Simulation summary

Compound; Case; Method; Calculated minimum direct band gap [eV]
S4SnZr; 2D form; HSE03; 1.520